Computed values

Calculations on NbPt6Ga (space group Fm-3m) with r²SCAN yield a density of 18.06 g/cm³, an energy above competing phases of 62 meV/atom, a cohesive energy of 5.97 eV/atom and a states at Fermi level of 0.30 per eV per atom. With r2SCAN+U, we obtain for SrMnSeO6 (space group P312) a density of 4.67 g/cm³ and an energy above competing phases of 81 meV/atom.